| crystal | system | theory | result |
|---|---|---|---|
| first transition state in the aqueous cleavage of the Zn-O bond of Zn(OH)(H2O)2-OGa(OH)2(H2O) (a cluster model of an oxide of In, Ga, Zn or Sn, such as IGZO or ITO) by HF | 3 further explicit waters, etchant at 1 mol/L, a path on which the metal first binds the new group; at this point: Zn-F forms | ωB97M-V/SMD//B3LYP-D4 | Zn-O Wiberg bond order (bond to the leaving group) 0.17; IAO atomic charge at the Zn centre 1.57 e; charge of the departing O atom in the intrinsic atomic orbital basis -0.97 e; Wiberg bond index of the forming Zn–F bond 0.03 |
| first transition state in the aqueous cleavage of the Zn-O bond of Zn(OH)(H2O)2-OIn(OH)2(H2O) (a cluster model of an oxide of In, Ga, Zn or Sn, such as IGZO or ITO) by HCl | 3 further explicit waters, etchant at 1 mol/L, its parts already together, a path on which the metal first binds the new group; at this point: Zn-Cl forms | ωB97M-V/SMD//B3LYP-D4 | Zn-O Wiberg bond order (bond to the leaving group) 0.17; IAO atomic charge at the Zn centre 1.56 e; charge of the departing O atom in the intrinsic atomic orbital basis -1.02 e; Wiberg bond index of the forming Zn–Cl bond 0.05 |
| the first transition state in the aqueous cleavage of the Zn-O bond of Zn(OH)(H2O)2-OZn(OH)(H2O)2 (a cluster model of an oxide of In, Ga, Zn or Sn, such as IGZO or ITO) by NH2OH (by its O) | 3 further explicit waters, etchant at 1 mol/L, a path on which the metal first binds the new group; at this point: Zn-O forms | ωB97M-V/SMD//B3LYP-D4 | Zn-O Wiberg bond order (bond to the leaving group) 0.17; IAO atomic charge at the Zn centre 1.54 e; charge of the departing O atom in the intrinsic atomic orbital basis -1.12 e |